According to r2SCAN+D3(BJ), B3P2As [Cm, monoclinic] (remark: doubtful: it includes the strain energy of another functional's geometry) has a ΔHf of -0.35 eV atom⁻¹.
At the GGA-PBE level, CdNi2Sm3 [Fd-3m, cubic] shows a cell length a of 12.99 Å.
At the PET-OMAD-S (machine-learned potential) level, WVTaN3 [Amm2, orthorhombic] (remark: without LO-TO splitting) shows an ω_max(Γ) of 607 cm-1.
At the r2SCAN+rVV10 level, RuHgAs2 [R3m, rhombohedral] (on the lattice of PbRuAs2) shows a DOS near EF (about ±0.2 eV) of 0.822 states/eV per atom and an average Fermi velocity of 3.560 10⁵ m/s.
According to PET-OMat-S (machine-learned potential), AlMo [Cmmm, orthorhombic] has a mean atomic volume of 15.3 Å^3/atom.
At the WC level, TaSiC2 [R3m] shows a DOS near EF (about ±0.2 eV) of 0.387 states/eV per atom and an average Fermi velocity of 3.700 10⁵ m/s.
At the GGA-PBEsol level, Pb2SSe [R-3m, rhombohedral] (at 3 GPa) shows a volume change of -4.695 %.
According to HSE06@PBE, Al2GaAs3 [Imm2, orthorhombic] (+1% biaxial strain in the (001) plane) has a calculated band gap of 1.96 eV.
At the GGA-PBE level, L12 Au3Ni [Pm-3m, cubic] shows a G_VRH of 19.60 GPa, a Young's modulus (Voigt–Reuss–Hill average) of 56.26 GPa, a C11 of 154.8 GPa, a C12 of 140.0 GPa, a C44 of 36.73 GPa and a polycrystalline Poisson's ratio ν (Hill average) of 0.435.
At the DFT-LDA level, PtSiCSn [P3m1, trigonal] shows a DOS near EF (about ±0.2 eV) of 0.424 states/eV per atom.
According to r²SCAN, Mo3Ti3C2N4 [P-3m1, trigonal] (+1.2% shear strain between [11-20] and [1-100]) has a calculated band gap of 0.00 eV.
According to GGA-PBEsol, Sr2ScTaO6 [P4/mmm] (remark: doubtful) has an effective mass of electrons of 0.43 m_e.
At the PBE+D3(BJ) level, CdMg5O6 [Cm, monoclinic] (remark: doubtful: it includes the strain energy of another functional's geometry) shows a ΔHf of -2.45 eV atom⁻¹.
According to r²SCAN, MnCrTe2 [P4/mmm, tetragonal] has a magnetic moment of 2.25 μB per atom.
At the DFT-LDA level, AlGaP2 [R3m, rhombohedral] (-1.5% biaxial strain in the (0001) plane) shows a mean atomic volume of 19.8 Å^3/atom.
According to r²SCAN, Cs3FeZn2F9 [P63/mmc] has a magnetic moment of 0.27 μB per atom.